Computed values

At the r2SCAN+rVV10 level, NpYRb₂Te₄ [#10] shows an electron effective mass of 0.60 m_e.
At the r2SCAN+U level, CoCaTl₂F₆ [#166] shows an electron effective mass of 0.47 m_e.
According to r2SCAN+rVV10, C₆H₅N₂Cl [#2] has an electron effective mass of 14.00 m_e.
At the r2SCAN+U level, Mn₂MgNaO₄ [#2] shows an electron effective mass of 3.20 m_e.
At the r2SCAN+rVV10 level, BeK₄P₂ [#166] shows an electron effective mass of 0.34 m_e.
At the r2SCAN+U level, CrZnNaF₆ [#163] shows an electron effective mass of 31.00 m_e.
At the DFT (r2SCAN) level, NaSc3(H2PO3)6(HPO3)2 [P-1] shows an electron effective mass of 38.00 m_e.
According to r2SCAN+rVV10, C₁₆H₁₄N₆O [#2] has an electron effective mass of 8.50 m_e.
According to r2SCAN+rVV10, CdSbCl [#46] has an electron effective mass of 0.23 m_e.
At the DFT (r2SCAN) level, GaInCaF₆ [#149] shows an electron effective mass of 0.66 m_e.
At the r2SCAN+rVV10 level, C₂H₅N₅ [#144] shows an electron effective mass of 20.00 m_e.
At the DFT (r2SCAN) level, Y₂SrK₇B₁₅O₃₀ [#155] shows an electron effective mass of 0.64 m_e.
At the r2SCAN+U level, Tl2CdFeF6 [Immm] shows an electron effective mass of 0.57 m_e.
According to DFT (r2SCAN), kilchoanite (Ca₃Si₂O₇) has an electron effective mass of 0.53 m_e.
At the DFT (r2SCAN) level, HfSm₃Na₃S₈ [#166] shows an electron effective mass of 0.62 m_e.
According to DFT (r2SCAN), CaAgVO4 [Pnma] has an electron effective mass of 1.70 m_e.